Crystal & System & Method & Remark & Nearest Al neighbor distance of the W solute [Å] & Q$_{Bader}$(W solute) [e] & Voronoi volume of the W solute [Å^3] \\
\hline
W_Sc at the CSL interface between Al$_{3}$Sc(111) and bilayer graphene & most stable site, solute coverage 1 atom/0.87 nm², coincidence of 3:16 surface cells, twist angle 30°, in-plane strain in graphene of 1.8% and 1.8% & r2SCAN+rVV10 & an idealized interface, with no sites tried inside the graphene & 2.61 & -2.61 & 18.8 \\